Simulation summary

Within HSE, tetragonal K2NaAlH2F4 (I4/mmm) is found to have a calculated E_gap of 7.41 eV. trigonal K2Al4GeSiAs2 (P3m1) was studied in HSE, where its calculated E_gap equals 0.76 eV. monoclinic CoNiSi (C2/m) (no spin) was studied in r²SCAN, where its calculated E_gap equals 0.00 eV. tetragonal Be2SnSiP4 (I-4) was studied in r²SCAN, where its calculated E_gap equals 1.17 eV. Within HSE, cubic Li3AgNb4O12 (Im-3) is found to have a calculated E_gap of 3.33 eV. Within HSE, tetragonal AgZn2GaTe4 (I-42m) is found to have a calculated E_gap of 1.72 eV. trigonal Mg2PbAs2 (P-3m1) was studied in evGW0, where its calculated E_gap equals 1.09 eV. Within HSE, monoclinic Cs2MgTiTe4 (C2/c) is found to have a calculated E_gap of 1.78 eV.